PET-OMAD-S (machine-learned potential) run on monoclinic Ge2N8SiSn3 [No. 8], neutral antisite Si on the Sn sublattice (4-fold site), relative to the pure elements, supercell of 28 atoms (remark: doubtful: the cell isn't fully relaxed) finished: formation energy = -1.73 eV
PBEsol run on tetragonal ClNdTe (001) surface [No. 129], 8.0 Å thick film finished: mean distance to the nearest neighbour = 3.037 Å, distance between the film's outermost nuclei = 5.958 Å, shortest distance between two atoms = 2.904 Å
PET-OMat-S (machine-learned potential) run on orthorhombic BaHg2 [No. 74], neutral Hg vacancy defect, Ba-rich limit, 24-atom supercell finished: formation energy = 0.02 eV
r2SCAN+SOC run on monoclinic Cu2GeS3TeZn [No. 8], neutral Zn vacancy defect, relative to the pure elements, supercell of 32 atoms (remark: doubtful: it includes the strain energy of another functional's geometry) finished: formation energy = 1.67 eV
PBEsol run on orthorhombic Bi2OSr3 (110) surface [No. 63], 11.3 Å thick film finished: work function = 2.30 eV
r2SCAN run on orthorhombic Al7BSb8 [No. 44] finished: hole mass (harmonic mean over directions) = 0.321 m_e, energy of mixing from AlSb and BSb in the P42/mnm structure = 66.26 meV/atom
r2SCAN run on tetragonal AuGeLa2 (110) surface [No. 123], 7.7 Å thick film finished: surface energy = 0.73 J/m2
r2SCAN+D3(BJ) run on Cd5Zn2S6Se [R3m], neutral Se interstitial, 42-atom cell, from the pure elements finished: formation energy = 1.93 eV